- CH2NH2* → CH2NH* + H* on Co/Si-terminated CoSi(100): harmonic transition-state theory on rev-vdW-DF2 (remark: this method missed its lab check on barriers) 200 °C forward rate constant, log10(k/s⁻¹) 1.7, 300 °C forward rate constant, log10(k/s⁻¹) 3.7, 400 °C forward rate constant, log10(k/s⁻¹) 5.2, log₁₀(k_−1/s⁻¹), reverse step, per site with θ = 1 for each reacting adsorbate, T = 300 °C 2.4
- amorphous In-Ga-Zn oxide (In:Ga:Zn = 4:2:3), In atom (bonded to 6 O at 2.09 to 2.40 Å), defect-free, quenched sample 5: r2SCAN (remark: such values missed their lab check, which had only other elements; a learned potential made the glass) ¹¹⁵In quadrupole coupling C_Q (eQV_zz/h) 198 MHz, η_Q 0.41
- neutral aqueous hydrolysis of In(OH)2(H2O)–PH2 (a cluster mimicking InP) at the In–P bond, 1 further explicit water, in pure water, hydrolysis: ωB97M-V/SMD//B3LYP-D4 (remark: this method missed its lab check; includes the metal's uptake of water; the metal may hold too few waters) ΔG_RC relative to isolated reactants (T = 25 °C) 5.5 kJ mol⁻¹, Gibbs energy of the first transition state relative to the separated reactants (3 H transfers, 25 °C) 98.9 kJ/mol, ΔG of INT relative to isolated reactants at 25 °C (bond uncleaved, no new non-water ligand on the metal) 41.0 kJ mol⁻¹, relative Gibbs energy of the post-reaction complex (25 °C, separated reactants as zero) 47.9 kJ mol⁻¹
- process SiFClBrI(g) + e⁻ → SiFClI(g) + Br⁺(g) + 2e⁻: B2GP-PLYP-D3(BJ)//ωB97X-D3(BJ) (remark: not checked against measurements) minimum energy thermochemically required for the reaction at 0 K 15.53 eV
- SiBr2I2(a) → SiBr2I(a) + I(a) on the Si-terminated (111) face of TiSi2, Strukturbericht C54: harmonic transition-state theory on RPBE//rev-vdW-DF2 (remark: the reactant is unbound in this method, so this means little) 200 °C forward rate constant, log10(k/s⁻¹) 9.9, 300 °C forward rate constant, log10(k/s⁻¹) 10.5, 400 °C forward rate constant, log10(k/s⁻¹) 10.9
- adsorbed cyclo[CH(SiI2)CHCHCHCH] on the Si-terminated Mo3Si(110) surface: rev-vdW-DF2 d(Si–C) in the adsorbate 1.92 angstrom, maximum C-C bond length within the adsorbate 1.55 angstrom
- the gas-phase dissociative ionization e⁻ + SiMe2Br → SiMe2 + Br⁺ + 2 e⁻: CCSD(T)//ωB97X-D3(BJ) (remark: not checked against measurements) minimum energy thermochemically required for the reaction at 0 K 14.70 eV
- Hf1 O4 Zr1 (Pc), H-O pair (H_i–O_i), polar orthorhombic phase, Hf and Zr in alternate (001) planes, charge 0, spin 1/2, about C1 symmetry, nucleus: Hf with 8 O at 2.10 to 2.64 Å, 2.13 Å from the atom with the most spin: DD-PBE0 on HSE06 geometries (remark: this charge is never the stable one) Voronoi spin population of the atom -0.001 electrons